Calculated properties

Ti [#194], S_i diffusion, transition state (highest barrier) for (001) in-plane diffusion, S surrounded by 6 Ti, host Ti off its lattice positions by r2SCAN => partial charge on sulfur from Bader analysis -1.86 e, Bader atomic volume of sulfur 20.0 Å^3
bixbyite In2O3 [Ia-3], Se on O's site, charge +1, spin 1/2, about C1 symmetry, nucleus: In with 5 O at 2.09 to 2.24 Å and 1 Se at 2.90 Å, 2.9 Å from the atom with the most spin by DD-PBE0 on HSE06 geometries (remark: this charge is never the stable one) => Voronoi spin population of the atom 0.033 electrons
amorphous 2:1:3 indium-gallium-zinc oxide, In atom (bonded to 5 O; 2.51 Å from the defect) (the lower in coupling of 2 such) at interstitial H (charge -1; as H on metal; nearest metals In at 1.9 Å, In at 2.5 Å, In at 2.5 Å, Zn at 2.5 Å and Ga at 2.7 Å) by r2SCAN (remark: such values missed their lab check, which had only other elements; a learned potential made the glass; usually not the lowest form at this charge; the sign means little, as η is near 1) => ¹¹⁵In NMR quadrupolar coupling parameter C_Q -103 MHz, electric field gradient asymmetry parameter 0.90
low quartz (SiO2), Sn-Ge pair (Sn_Si–Ge_Si), charge -1, spin 1/2, about C1 symmetry, nucleus: Si with 4 O at 1.58 to 1.63 Å, 3.34 Å from the atom with the most spin by PBEsol on HSE06 geometries (remark: a lower, rearranged state exists) => Voronoi spin population of the atom 0.004 electrons